## Aurivillius-phase SrBi2Ta2O9 [Cmc21], Li on Sr's site
DD-RSH-CAM results
remark: a charge may not be stable; this method missed its lab check on levels
emission bandwidth at room temperature for electron capture by a center of charge 0: 0.75 eV

## RuSi [Pm3̄m, no. 221], Sb solute, rich limits set by the pure elements or spontaneous vacancies, ignoring other compounds
r2SCAN results
remark: this method missed its lab check
equilibrium activation energy for diffusion by the Si vacancy mechanism, relative to its most stable site (Ru-rich limit): 2.26 eV
Si-rich equilibrium activation enthalpy of diffusion via V_Si, with its most stable site as the zero of energy: 2.53 eV

## reduced-density amorphous InGaZnO₄ (ρ = 5.24 g cm⁻³), O atom (neighbours Ga at 1.86 Å (which has 4 O), Ga at 1.86 Å (4 O), Ga at 1.88 Å (4 O)), defect-free, quenched sample 7, 1 eV broadening, energy scale calibrated to ZnO's measured peak
LAK with a full core hole on r²SCAN geometries results
remark: not checked against measurements; a learned potential made the glass
O K-edge XAS cross section at the maximum of the sole peak: 1.23 Mb

## the reaction CH2CH* → CH2C* + H* on Al-terminated D023-ZrAl3(110)
rev-vdW-DF2 results
length of the breaking C-H bond in the transition state: 1.65 Å
imaginary frequency of the transition state (magnitude, rigid slab): 865 1/cm
net QTAIM charge on the adsorbate in the transition state: -2.04 e
change in forward activation energy on including zero-point energy: -0.18 eV

## diamond cubic Si, sulfur–tellurium complex (S_Si–Te_Si), net spin 0 μB at charge +2 and 1 μB at charge +1
HSE06 results
remark: such barriers missed their lab check, and real ones can be far lower
Marcus barrier for electron capture in charge state +2: 0.99 eV

## amorphous ternary oxide containing gallium and zinc in a mole ratio of 5 to 1, O atom (bonded to 2 Ga and 1 Zn; 3.66 Å from the defect) at interstitial H (charge -1; as a hydroxyl; nearest metals Ga at 2.4 Å, Ga at 2.6 Å, Ga at 2.7 Å, Zn at 3.0 Å and Ga at 3.2 Å)
r2SCAN results
remark: not checked against measurements; a learned potential made the glass; metals trap two of the electrons; without the cell's charged background, about 0.2 eV higher per unit of positive charge; with the core hole its sign may differ
initial-state oxygen 1s core-electron binding energy minus its mean value in the film without defects: -0.08 eV
ΔE_B(O 1s, initial state) with respect to the same site in the defect-free cell: -0.06 eV

## diamond (C), divacancy (V2) (V_C–V_C), net spin 0 μB at charge +2 and 1 μB at charge +1
HSE06 + one-dimensional multiphonon theory results
remark: such values missed their lab check badly, and real capture can be far faster
direct MPE hole capture cross section at room temperature (initial charge +1): 2e-20 cm²
direct MPE hole capture cross section at 150 K (initial charge +1): 2.3e-21 cm²
direct MPE hole capture cross section at 450 K (initial charge +1): 5.8e-20 cm²
nonradiative hole capture coefficient at room temperature, direct multiphonon emission, for a centre initially in charge state +1: 3e-13 cm³/s
apparent activation energy E_σ for hole capture at charge +1, from the cross-section near 300 K: 0.07 eV

## amorphous ternary oxide containing indium and gallium in a mole ratio of 1 to 1, Ga atom (with a share of the trapped electrons; neighbours O at 1.88, 1.93, 2.01 and 2.31 Å; nearest metal Ga at 2.45 Å; 2.81 Å from the defect) at an O vacancy holding one H (charge -1; as H on metal; the missing O was bonded to 2 In and 2 Ga; nearest metals Ga at 2.3 Å, In at 2.3 Å, Ga at 2.5 Å, In at 2.7 Å and Ga at 2.8 Å)
LAK on r²SCAN geometries results
remark: such values missed their lab check; a learned potential made the glass; it may ionize in a larger cell; metals trap two of the electrons, and in HSE06 such forms are almost never as stable as charge +1; the sign means little, as η is near 1
⁷¹Ga quadrupolar coupling constant C_Q: -24.2 MHz
quadrupolar asymmetry parameter η_Q: 0.85